Computed values

When the reaction Al(CH3CH(CH2)CH3)2(CH2CHCH2)* → Al(CH3CH(CH2)CH3)2* + CH2CHCH2* on Al/Co-terminated CoAl(110) is calculated with rev-vdW-DF2 (remark: this method missed its lab check; a bond is so stretched that an adsorbate may be little more than its pieces; the program warned about an electronic state; no saddle, as the path falls straight to the products), the peak energy of the proposed reaction pathway with respect to the adsorbed reactant is 0.07 eV.
We ran r²SCAN + dilute-defect thermodynamics on a vacancy on the Al sublattice (VAl) in purple gold (Fm-3m) (remark: not checked against measurements) and found that its effective energy of formation of the defect at low temperature, stoichiometric crystal is 1.49 eV.
When RhGa3 (P42/mnm) (structure optimized with r2SCAN) is calculated with LAK + Boltzmann transport with a constant mean free path (remark: not checked against measurements), the three-axis-averaged transverse orbital Δρ/ρ(0) at Bℓ = 100 T nm (ℓ the mean free path) is 2.2 %, the three-axis-averaged transverse orbital Δρ/ρ(0) at Bℓ = 1000 T nm (ℓ the mean free path) is 88 %, the orbital magnetoresistance with field parallel to current (average of three axes, B times mean free path = 100 T nm) is 0.68 % and the orbital magnetoresistance with field parallel to current (average of three axes, B times mean free path = 1000 T nm) is 15 %.
When Cl on the Te site (ClTe) in rhombohedral bismuth(III) telluride (Wyckoff 3a site with 6 Bi neighbours, mean distance 3.27 Å, chemical potentials set to the elemental phases) is calculated with rev-vdW-DF2 with HSE06 band edges (remark: not checked against measurements), the E_form (EF at midgap) is -1.07 eV and the preferred defect charge q with the electron chemical potential at mid-gap is 1 e.
When the H-Cu pair (H_i–Cu_Zn) in zinc(II) oxide (charge +1, spin 1/2, about Cs symmetry, nucleus: Zn with 4 O at 1.97 to 2.02 Å, 3.56 Å from the atom with the most spin) is calculated with PBEsol on HSE06 geometries, the quadrupole coupling constant of ⁶⁷Zn is 6.94 MHz and the Voronoi atomic spin population ρ is 0.010 electrons.
We ran B2GP-PLYP-D3(BJ)//ωB97X-D3(BJ) on the gas-phase dissociative electron attachment e⁻ + Et2O → CH3CH2OCH2 + CH3⁻ (parent molecule: diethyl ether) (remark: not checked against measurements) and found that its 0 K thermochemical limit for the reaction is 3.61 eV.
When nickel disilicide (Fm-3m) (Si excess of 0.2 at.%) is calculated with PBEsol + transition-state theory with r²SCAN vibrations (remark: the same calculation in r2SCAN missed its lab check on diffusion in compounds; which defect holds an off-stoichiometry is unsure; leaves out a mechanism that could be faster), the Ea of the net-transport (non-tracer) diffusivity of Si at 300 °C is 2.44 eV, the base-10 logarithm of the net-transport diffusion coefficient of silicon, as distinct from its tracer value, in cm²/s at 100 °C is -32.9, the base-10 logarithm of the net-transport diffusion coefficient of silicon, as distinct from its tracer value, in cm²/s at 300 °C is -21.4 and the base-10 logarithm of the net-transport diffusion coefficient of silicon, as distinct from its tracer value, in cm²/s at 400 °C is -18.2.
We ran r²SCAN+rVV10 on the band of the bend of OH bonded to Ge (mixed with the rock of CH3 bonded to N; one mode per cell) at the reacting site after the step O-H* + Hf(NMe2)4 → O-Hf(NMe2)3* + HNMe2 on (OH + H)/Ge(100)-(2×1) with one pair on every dimer and all pairs oriented alike along the row (simulation cell of 1.3 nm²) (remark: not checked against measurements; this method's intensities are noisy on Si and Ge, and weak ones by twofold or more; the product may have lower forms) and found that its IIR per cell (E ⊥ surface) is 5.3 km/mol.
When one CO molecule in densified SiO2 glass is calculated with transition-state theory on r²SCAN on r²SCAN+rVV10 geometries (remark: not checked against measurements; the glass is a bond-switching model; uncertain by an order of magnitude or more; a real film may be far more permeable), the log10 permeability in mol/(m s Pa) at 25 °C (dilute-gas limit, median of 5 cells) is -53.4, the log10 permeability in mol/(m s Pa) at 200 °C (dilute-gas limit, median of 5 cells) is -39.6, the log10 permeability in mol/(m s Pa) at 400 °C (dilute-gas limit, median of 5 cells) is -32.5 and the log10 permeability in mol/(m s Pa) at 900 °C (dilute-gas limit, median of 5 cells) is -25.2.
We ran CCSD(T)//ωB97X-D3(BJ) on the gas-phase dissociative electron attachment e⁻ + CHF2CHF2 → CHF2CHF + F⁻ (parent molecule: 1,1,2,2-tetrafluoroethane) (remark: not checked against measurements) and found that its 0 K thermochemical limit for the reaction is 1.75 eV.
When a surface Al atom (bonded to 6 Ru and 3 Al, and to O of the adsorbate; 0.1 Å above the adsorbate-free surface's top heavy atom) beside reacted Si(OEt)4 (split into C6H15O3Si (on Al and Ru) and C2H5O (on Al and Ru)) on bare RuAl(110) (coverage 1.00 per nm²) is calculated with PBEsol ΔSCF on r²SCAN+rVV10 geometries (remark: its lab check passed, but had no case like this; other products may be lower), the ΔEB(Al 2p3/2) relative to the substrate line is 0.54 eV.
We ran r²SCAN+rVV10 on a polar o-phase (Pca21) HfO2 (001) film with 6 layers of metal ions and vacuum on both sides (polar c axis, 1×2 cell, 2 OH⁻ on the P+ face and 2 H⁺ on the P− face, 2 Sm_Hf + 1 V_O per 52 Å² cell, Sm in the outermost cation layer of the P− face) (remark: not checked against measurements) and found that its solution energy (taking up bixbyite Sm2O3 and giving off monoclinic HfO2) is -0.550 eV per Sm.
When an O atom (bonded to 3 In at 2.08 to 2.12 Å) in amorphous In-Ga-Zn oxide (In:Ga:Zn = 2:1:1) (defect-free, quenched sample 5) is calculated with r2SCAN (remark: such values missed their lab check; a learned potential made the glass), the ¹⁷O QCC (C_Q) is 5.52 MHz and the electric-field-gradient (EFG) asymmetry η is 0.06.
We ran rev-vdW-DF2 on the reaction Ru(dmbd)* + O* → Ru* + CH3C(CH2)C(CH3)CH2O* on Ru(10-15) (dmbd: 2,3-dimethylbutadiene) (remark: this method puts whole depositions too far uphill) and found that its reaction energy with each species adsorbed separately is 1.08 eV.
When the reaction CH2CCHC* → CHCCHC* + H* on Ni/Si-terminated NiSi(010) (axes b < a < c) is calculated with r²SCAN+rVV10//rev-vdW-DF2 (remark: not checked against measurements; the surface itself rearranges), the reaction energy with each species adsorbed separately is 0.55 eV.
We ran harmonic transition-state theory on RPBE//rev-vdW-DF2 on the reaction MoCl4* + Si* → MoCl3* + SiCl* on Si-terminated hexagonal MoSi2(10-11) (remark: the surface itself rearranges) and found that its base-10 logarithm of the per-site forward rate constant in s⁻¹ at 200 °C and unit coverages is 6.6, its base-10 logarithm of the per-site forward rate constant in s⁻¹ at 300 °C and unit coverages is 7.7, its base-10 logarithm of the per-site forward rate constant in s⁻¹ at 400 °C and unit coverages is 8.4 and its log10 of the reverse rate coefficient in s⁻¹ per surface site at 300 °C, for unit coverages of the reacting species is 0.1.
We ran r²SCAN+rVV10 on the etch step (*Ge)SiF3 + HF(g) → *GeH + SiF4(g) (HF breaking the last Si-Ge back bond; once the site has reacted with 2 F2) on Si0.5Ge0.5(100)-(2×1), with one F on each dimer atom (initial bond lengths at one Si site: Si–F 1.56, 1.59, 1.59 Å, Si–Ge 2.36 Å, cell area 1.22 nm²) (remark: one random arrangement of the alloy; other bonds change too; the saddle covers only a later part of the step) and found that its zero-point energy (ZPE) contribution to the barrier height, relative to the path's starting point is -0.10 eV and its zero-point vibrational energy correction to the TS energy, with separated reactants as the zero of energy is 0.00 eV.
When the reaction Al* + 3 F* + H(Me2amd)(g) → Al vacancy + AlF2(Me2amd)(g) + HF(g) (Me2amd = N,N'-dimethylacetamidinate) at a top Al atom (originally bonded to 4 F and 2 O) on amorphous AlOF model (with surface reconstruction, 1.39 nm² surface cell) is calculated with RPBE//r²SCAN+rVV10 (remark: r2SCAN+rVV10 missed its lab check on which materials etch; one site of one small amorphous model), the net reaction energy per atom removed is 2.79 eV.
We ran HSE06 on a trivalent silicon defect bonded to three carbon atoms near the interface of SiO2 on the polar faces of 4H-SiC (0.8 Å into the 4H-SiC from interface 1, the Si face, (0001), of 4H-SiC against SiO2, total charge 0, reaction: Si• + NH3 → Si-NH2 + H) (remark: one path at one site in one model; an end point may not be fully relaxed; the path dips below its start; not checked against measurements) and found that its initial-state energy relative to the isolated neutral dangling bond and gas-phase NH3 is 0.40 eV.
We ran ωB97X-D3(BJ) on gaseous TiF3(NH3) (name: amminetrifluorotitanium) and found that its maximum Hirshfeld spin population ρs(F) is 0.05 and its Hirshfeld spin on the ammonia ligand is 0.03.
We ran optB88-vdW//r²SCAN+rVV10 on the reaction PCl3 → PCl* + Cl* + Cl* on bare Si(100), with buckled dimers (p(2×2)) (1.18 nm² cell) (remark: not checked against measurements) and found that its ΔEr for forming the adsorbed products from the non-interacting reactants is -3.74 eV.
When an isolated pair of neutral He and I atoms (lowest electronic state found, head-on collision, by centre-of-mass energy) is calculated with scalar-relativistic ωB97M-V (remark: not checked against measurements), the distance of closest approach at 1 eV is 1.972 Å, the distance of closest approach at 3 eV is 1.637 Å, the distance of closest approach at 10 eV is 1.269 Å, the distance of closest approach at 30 eV is 0.971 Å, the distance of closest approach at 100 eV is 0.700 Å and the distance of closest approach at 300 eV is 0.4751 Å.
We ran ωB97M-V/C-PCM//B3LYP-D4 with no outer waters and a literature proton hydration energy on the aqueous half-reaction [Cu(C3H4N2)(H2O)4]²⁺ + e⁻ ⇌ [Cu(C3H4N2)(H2O)2]⁺ + 2 H2O (ligand, in any protonation state: imidazole) (remark: the same calculation in ωB97M-V/SMD missed its lab check) and found that its standard electrode potential vs SHE is 0.96 V.
When polar orthorhombic (Pca21) Hf0.5Zr0.5O2 with Ce on 12.5% of the cation sites ((001) film at 0% biaxial strain, one quasi-random Hf14Zr14Ce4O64 cell) is calculated with r²SCAN+rVV10, the cell volume divided by the number of cation sites is 34.50 Å3, the mean anion polar displacement (fluorite reference) is 0.266 Å and the average in-plane stress (positive = tensile, negative = compressive) is 0.0 GPa.